Ba2SrPbO5 (space group P-42m); rSCAN (remark: doubtful: it includes the strain energy of another functional's geometry); energy of mixing from Ba3PbO5 and Sr3PbO5 in the P-43m structure 1.739 meV/atom